Computed values

## CeCu2Ge2 [I4/mmm], (100) slab, thickness t = 4.1 Å
DFT (PBEsol) results
density of states within about 0.2 eV of the Fermi level: 1.861 states/eV per atom
spin polarisation near the Fermi level: 79.13 %
largest spin moment on one atom: 0.707 μB

## Ta2NbC3 [P-3m1], (10-10) surface, 5.4 Å film
DFT (PBE) results
density of states within about 0.2 eV of the Fermi level: 0.355 states/eV per atom